rSCAN predicts that Rb4MoS4 (P-43m) (shear strain of +2.4% between the [110] and [001] directions) has a largest local magnetic moment (spin contribution) of 1.180 Bohr magnetons.
HISS gives HfAu4Hg (C2/m) a volume of 18.7 Å³/atom.